clean Ru(0001) surface, reaction Hf(MeCp)2Me(OMe) → Hf(MeCp)2(OMe)* + Me* (Hf(MeCp)2Me(OMe) = methoxo(methyl)bis(methylcyclopentadienyl)hafnium) at a full inhibitor layer of ethanol (bound by EtOH → C2H5O* + ½ H2; 5.7 per nm²), 1.57 nm² surface unit cell, gas-phase pressure of 10 Pa by transition-state theory on r²SCAN+rVV10 (remark: not checked against measurements; a product has no bond to the surface, and might desorb; an unconfirmed saddle; the inhibitors move aside, over an unknown barrier; the product can fall back, so it assumes a further step that takes 1 s; with estimated vibrations) -> log10 of the net rate per site in s⁻¹ at 150 °C, ignoring competing reactions -26.1, log10 of the net rate per site in s⁻¹ at 250 °C, ignoring competing reactions -22.0, log10 of the net rate per site in s⁻¹ at 350 °C, ignoring competing reactions -20.2
amorphous Si3N4 with 4.3 NH2 and 4.3 NH per nm², reaction N-[C4H8O]* + Ru(EtCp)2 → N-Ru(EtCp)* + [C4H8O]EtCp* (Ru(EtCp)2 = bis(ethylcyclopentadienyl)ruthenium) at a full inhibitor layer of butanal (bound by butanal → C4H8O*; 0.9 per nm²), 1.16 nm² cell, gas at 10 Pa by transition-state theory on optB88-vdW//r²SCAN+rVV10 (remark: not checked against measurements; a structure isn't fully relaxed; from a constrained structure, not a true saddle; its edge-sharing tetrahedra may be unusually reactive; one patch of a glass that a learned potential made; the final products' energy is unknown; the slab has a lower form; with estimated vibrations) -> log10 of the net rate per site in s⁻¹ at 150 °C, ignoring competing reactions -53.4, log10 of the net rate per site in s⁻¹ at 250 °C, ignoring competing reactions -43.3, log10 of the net rate per site in s⁻¹ at 350 °C, ignoring competing reactions -36.5
Cu2O(100) with 5.6×10¹⁴ cm⁻² bridging OH (copper native oxide model), reaction O-H* + MoCl5 → O-MoCl4* + HCl at a full inhibitor layer of bis(dimethylamino)dimethylsilane (bound by SiMe2(NMe2)2 + H* → SiC4H12N* + C2H7N; 1.4 per nm²), less one molecule per cell,, 1.43 nm² surface unit cell, gas-phase pressure of 10 Pa by transition-state theory on r²SCAN+rVV10 (remark: not checked against measurements; with estimated vibrations) -> log10 of the net rate per site in s⁻¹ at 250 °C, ignoring competing reactions 4.1, log10 of the net rate per site in s⁻¹ at 400 °C, ignoring competing reactions 4.1, log10 of the net rate per site in s⁻¹ at 550 °C, ignoring competing reactions 4.0
methylated amorphous SiO2 (a model of SiOCH), with 2.8 Si-CH3 and 1.4 OH per nm², reaction [C4H9O3P]H* + RuO4 → [C4H9O3P]ORuO2(OH)* at a full inhibitor layer of butylphosphonic acid (bound by BuPO3H2 + OH* → PC4H10O3* + H2O; 0.7 per nm²), 1.45 nm² cell, gas at 10 Pa by transition-state theory on r²SCAN+rVV10 (remark: not checked against measurements; one patch of a glass that a learned potential made; the slab may have a lower form; with estimated vibrations) -> log10 of the net rate per site in s⁻¹ at 150 °C, ignoring competing reactions -5.7, log10 of the net rate per site in s⁻¹ at 250 °C, ignoring competing reactions -4.4, log10 of the net rate per site in s⁻¹ at 350 °C, ignoring competing reactions -3.6
clean Mo(110) surface, reaction [C5H7O2]* + Mo(CO)6 → [C5H7O2]Mo(CO)5* + CO at a full inhibitor layer of acetylacetone (enol) (bound by Hacac → C5H7O2* + ½ H2; 3.3 per nm²), 1.54 nm² surface unit cell, gas-phase pressure of 10 Pa by transition-state theory on rev-vdW-DF2//r²SCAN+rVV10 (remark: not checked against measurements; an unconfirmed saddle; with estimated vibrations) -> log10 of the net rate per site in s⁻¹ at 150 °C, ignoring competing reactions -25.3, log10 of the net rate per site in s⁻¹ at 250 °C, ignoring competing reactions -21.2, log10 of the net rate per site in s⁻¹ at 350 °C, ignoring competing reactions -18.3
amorphous Al2O3 with 7.2 OH per 100 Å² of surface, reaction O-[C2H5]* + MoO2Cl2 → O-MoO2Cl* + [C2H5]Cl at a full inhibitor layer of iodoethane (bound by EtI + H* → C2H5* + HI; 4.5 per nm²), 1.11 nm² surface unit cell, gas-phase pressure of 10 Pa by transition-state theory on ωB97M-V//r²SCAN+rVV10 (remark: not checked against measurements; from a constrained structure, not a true saddle; one patch of a glass that a learned potential made; the slab has a lower form; with estimated vibrations) -> log10 of the net rate per site in s⁻¹ at 250 °C, ignoring competing reactions -8.8, log10 of the net rate per site in s⁻¹ at 400 °C, ignoring competing reactions -7.0, log10 of the net rate per site in s⁻¹ at 550 °C, ignoring competing reactions -5.9
clean W(110) surface, reaction Hf(MeCp)2Me(OMe) → C14H19HfO* + H* (by C-H scission; Hf(MeCp)2Me(OMe) = methoxo(methyl)bis(methylcyclopentadienyl)hafnium) at a full inhibitor layer of aniline (bound by aniline → C6H6N* + ½ H2; 2.0 per nm²), 1.48 nm² surface unit cell, gas-phase pressure of 10 Pa by transition-state theory on r²SCAN+rVV10 (remark: not checked against measurements; assumes that the H is carried off; with estimated vibrations) -> log10 of the net rate per site in s⁻¹ at 150 °C, ignoring competing reactions 1.8, log10 of the net rate per site in s⁻¹ at 250 °C, ignoring competing reactions 0.6, log10 of the net rate per site in s⁻¹ at 350 °C, ignoring competing reactions -0.1
amorphous HfO2 with 6.7 OH per 100 Å² of surface, reaction O-H* + MoO2Br2 → O-MoOBr2(OH)*, 1.19 nm² surface unit cell, gas-phase pressure of 10 Pa by transition-state theory on r²SCAN+rVV10 (remark: this method missed its lab check on sticking probabilities; one patch of a glass that a learned potential made; the product can fall back, so it assumes a further step that takes 1 s) -> log10 of the net rate per site in s⁻¹ at 150 °C, ignoring competing reactions -4.0, log10 of the net rate per site in s⁻¹ at 250 °C, ignoring competing reactions -3.1, log10 of the net rate per site in s⁻¹ at 350 °C, ignoring competing reactions -2.6, log10 of the net rate per site in s⁻¹ at 450 °C, ignoring competing reactions -3.2
clean Cu(111) surface, reaction SiMe3(NHSiMe3) → C6H18NSi2* + H* (by C-H scission; SiMe3(NHSiMe3) = hexamethyldisilazane), 0.88 nm² surface unit cell, gas-phase pressure of 10 Pa by transition-state theory on optB88-vdW//r²SCAN+rVV10 (remark: r2SCAN+rVV10 missed its lab check on sticking probabilities; assumes that the H is carried off; crowded by its periodic images) -> log10 of the net rate per site in s⁻¹ at 150 °C, ignoring competing reactions -6.8, log10 of the net rate per site in s⁻¹ at 250 °C, ignoring competing reactions -5.6, log10 of the net rate per site in s⁻¹ at 350 °C, ignoring competing reactions -4.8, log10 of the net rate per site in s⁻¹ at 450 °C, ignoring competing reactions -4.2
bare TiN(100) slab, reaction iPrOH → C3H7O* + H* (by C-H scission, with the H going to the surface's N; iPrOH = isopropanol), 1.16 nm² surface unit cell, gas-phase pressure of 10 Pa by transition-state theory on optB88-vdW//r²SCAN+rVV10 (remark: r2SCAN+rVV10 missed its lab check on sticking probabilities; its electronic state is in doubt; the product can fall back, so it assumes a further step that takes 1 s; with estimated vibrations) -> log10 of the net rate per site in s⁻¹ at 150 °C, ignoring competing reactions -15.6, log10 of the net rate per site in s⁻¹ at 250 °C, ignoring competing reactions -15.1, log10 of the net rate per site in s⁻¹ at 350 °C, ignoring competing reactions -14.7, log10 of the net rate per site in s⁻¹ at 450 °C, ignoring competing reactions -14.4
Si(100) (2×1) reconstructed surface with every dimer atom capped by one H, reaction BuSH → SBu* + H* (by S-H scission, opening one of the surface's Si-Si bonds; BuSH = butanethiol), 1.18 nm² surface unit cell, gas-phase pressure of 10 Pa by transition-state theory on ωB97M-V//r²SCAN+rVV10 (remark: r2SCAN+rVV10 missed its lab check on sticking probabilities) -> log10 of the net rate per site in s⁻¹ at 150 °C, ignoring competing reactions -13.5, log10 of the net rate per site in s⁻¹ at 250 °C, ignoring competing reactions -11.0, log10 of the net rate per site in s⁻¹ at 350 °C, ignoring competing reactions -9.2, log10 of the net rate per site in s⁻¹ at 450 °C, ignoring competing reactions -8.0